Simulation summary

wurtzite HgS, (11-20) facet, film thickness 8.3 Å by PBE => ionization potential 5.7 eV [experiment: HgS (phase not stated): ionisation energy = 5.9 eV (photoelectric threshold)]
wurtzite MgSe (space group P63mc), (11-20) surface, 8.4 Å film by PBEsol+D3 => ionization potential 6.3 eV
rhombohedral SnMgAs2 (space group R3m, #160), (11-20) facet, film thickness 4.3 Å by PBEsol => ionization potential 5.4 eV
TlSe-type InTlS2, (100) facet, film thickness 7.7 Å by HSE06@PBE => ionization potential 6.6 eV
tetragonal B2Te5 (space group I4/m, #87), (100) facet, film thickness 12.0 Å by PBE+D3(BJ) => ionization potential 5.0 eV
CuPt-type GaInP2, (11-20) facet, film thickness 10.0 Å by PBEsol => ionization potential 5.2 eV
BiSbS3, 2D form by LAK (remark: doubtful) => ionization potential 6.1 eV
rhombohedral ZnSiN2 (space group R3m, #160), (11-20) facet, film thickness 6.2 Å by HSE06@PBE => ionization potential 6.6 eV
SnO2, (001) slab, approx. thickness 8 Å, Hf instead of the outermost Sn by LDA => ionization potential 5.4 eV
orthorhombic Al2O3 (space group Pnnm, #58), (010) facet, film thickness 14.6 Å by r2SCAN => ionization potential 7.8 eV
monoclinic PbGeO3 (space group C2/m, #12), (001) facet, film thickness 13.4 Å by HSE06@PBE => ionization potential 6.2 eV
orthorhombic MoSSe (space group Pnma, #62), 2D form, 4L by r²SCAN+D3(BJ)-ATM => ionization potential 5.3 eV